Computed values

Formula; Space group; Case; Method; Remark; Surface energy [J/m²]
(0 0 1) RbAuCdS2 surface; Pcca, no. 54; film 3.5 angstroms in thickness; vdW-DF3-opt1; doubtful: it includes the strain energy of another functional's geometry; 0.37